Q: What does r²SCAN give for Co5SbY12 (Immm)?
A: The K0 is 57 GPa.

Q: What does r²SCAN give for Ca3Cu8Ni (R-3m)?
A: The K0 is 90 GPa.